With HSE06, we obtain for K3AsSe4 (Pnma) a magnetic moment of 0.00 μ_B/atom.